DFT results

With r2SCAN, we obtain for ordered BaAl0.75In0.25SnH in P3m1, trigonal a conduction-band effective mass of 0.35 m0.
With PBEsol, we obtain for Mn substituting for Si in 3C-SiC in F-43m (1 in 16) a ΔE_sub of 3.17 eV.
Calculations on the (010) surface of Ba2SrAg in Pnma, orthorhombic (11.1 Å thick film) with r2SCAN+SOC yield a density of electronic states g(E) within roughly 0.2 eV on either side of the Fermi level of 1.409 states/eV per atom.
With HSE12, we obtain for neutral K on the Rb site in ordered Rb0.5K0.5CdAs in P-3m1, trigonal (24-atom supercell) a calculated largest gap near EF of 0.720 eV and a calculated energy gap between occupied and unoccupied states of 0.720 eV.
With PBEsol, we obtain for the (11-20) surface of ordered Hg0.2Zn0.8S0.6Te0.4 in R3m, rhombohedral (4.1 Å thick film) a calculated direct gap Eg,dir of 2.195 eV.
With r2SCAN, we obtain for a neutral vacancy on the Ga sublattice (next to 2 N) in Ga4Al4N5As3 in Cm, monoclinic (32-atom cell, μi = μi(pure element)) a formation enthalpy of 0.92 eV.
Calculations on a neutral vacancy on the Ga sublattice in MgV2Ga4 in I4/mmm, tetragonal (28-atom cell, μi = μi(pure element)) with r2SCAN+SOC yield a formation enthalpy of 1.31 eV.
Calculations on the (100) surface of LaRuFeP2 in I-4m2, tetragonal (7.8 Å thick film) with r2SCAN yield a work function of 4.17 eV.
Calculations on the (100) surface of β-WB in Cmcm, orthorhombic (6.3 Å thick film) with LDA (remark: doubtful: it includes the strain energy of another functional's geometry) yield a surface energy of 4.35 J/m^2.
Calculations on the (100) surface of Rh3BSn in I4/mcm (11.4 Å film) with PBEsol yield a work function of 4.41 eV.
With PBEsol, we obtain for Mg2Cd2ZnS5 in Cm a Debye temperature from elastic wave velocities of 277.0 K.
With r2SCAN+D3(BJ)-ATM, we obtain for the (100) surface of Li2AcBS4 in I-42m, tetragonal (12.6 Å thick film) an ionization energy of 6.21 eV.